{"formula": "exit-channel complex of the gas-phase Si(CH3)3(OCH3) + HOSiH2OSiH2OH → Si(CH3)3(OSiH2OSiH2OH) + CH3OH reaction", "case": "singlet; path: proton relay through the neighboring OH; second reactant: a molecular model of a pair of neighbouring silanols; surface modeled: silica", "xc": "r2SCAN-D4//ωB97X-D3(BJ)", "remark": "not checked against measurements", "enthalpy at 298 K relative to the separated reactants [kJ/mol]": -67.1}
{"formula": "polar o-phase (Pca21) Hf0.5Zr0.5O2 (011) film with 6 layers of metal ions and vacuum on both sides", "case": "spontaneous polarization along c, Hf/Zr/Hf/Zr plane sequence, 1 OH⁻/37 Å² added to the + face, 1 H⁺/37 Å² to the − face", "xc": "r2SCAN+rVV10", "remark": "not checked against measurements", "spacing between cation layers 1 and 2 (counted from the polarization's positive face) [Å]": 1.382, "spacing between cation layers 2 and 3 (counted from the polarization's positive face) [Å]": 1.992, "spacing between cation layers 3 and 4 (counted from the polarization's positive face) [Å]": 1.719, "spacing between cation layers 4 and 5 (counted from the polarization's positive face) [Å]": 1.889, "spacing between cation layers 5 and 6 (counted from the polarization's positive face) [Å]": 1.601}